Calculated properties

crystal	symmetry	theory	width of the photon-energy range with hyperbolic dispersion [eV]	⟨ε2^inter⟩ (800–2500 nm)
AgPt3La2Ge4	P-4m2	r2SCAN meta-GGA	0.00	27
Ru2MnSc	P4/mmm	r2SCAN meta-GGA	0.00	35